We ran r2SCAN+rVV10//rev-vdW-DF2 on CH2CHCH(ads) → C2H2(ads) + CH2(ads) on CoSi2(111) with Si termination (remark: the same calculation in rev-vdW-DF2 missed its lab check) and found that its activation barrier relative to the adsorbed reactant is 0.92 eV.
We ran r2SCAN+rVV10//rev-vdW-DF2 on CH3N adsorbed on Si-terminated MnP-type RhSi(011) (axes b < a < c) (remark: the same calculation in rev-vdW-DF2 missed its lab check) and found that its formation energy E_f with respect to gaseous CH4, NH3 and H2 is 1.55 eV.
When the removal of one surface atom as InH(g) on initially bare InP(110), after adsorbing 2.7 H per nm² (1.47 nm² cell) is calculated with rev-vdW-DF2//r2SCAN+rVV10 (remark: not checked against measurements; an upper bound), the E_rem, lowest value among the sites found, any ligands sourced from the surface is 3.29 eV.
We ran DFT-PBEsol on antipolar orthorhombic (Pbca) ZrO2 with Ge on 6.25% of the cation sites (clamped to the polar phase's (111) plane at +1% biaxial strain, in its own lowest orientation, one quasi-random Zr30Ge2O64 cell) (remark: not checked against measurements) and found that its relative energy with respect to the ferroelectric Pca2_1 film is 29.6 meV per formula unit.